Computed values

DFT-r2SCAN predicts that Na2SeO4 (disodium selenate) [Cmcm] has a density-of-states mass of conduction electrons of 0.55 m0, a N_C (300 K) of 1e+19 per cm³, an energy separation between the two lowest conduction bands of 1.52 eV, a m_h* of 3.7 m0, a m*_DOS,h of 3.8 m0 and a valence band effective density of states N_v at 300 K of 1.9e+20 per cm³.